Calculated properties

compound, system, functional, remark, ¹⁷O NMR quadrupolar coupling parameter C_Q [MHz]
InGaZnO4 in the amorphous phase, "O atom (bonded to 2 In, 1 Ga and 1 Zn; 3.21 Å from the defect) at an O vacancy holding one H (charge +1; as H on metal; the missing O was bonded to 2 Ga and 1 Zn; nearest metals Zn at 2.2 Å, Ga at 2.2 Å, Ga at 2.4 Å, Zn at 2.8 Å and Ga at 3.2 Å)", LAK on r²SCAN geometries, such values missed their lab check; a learned potential made the glass, 2.04